DFT results

When orthorhombic Ge3O5 in Pmmn, orthorhombic is calculated with r2SCAN meta-GGA, the computed band gap is 3.3 eV.
We ran HSE06 hybrid DFT on SrAgGeNbO6 in R3 and found that its computed band gap is 4.2 eV.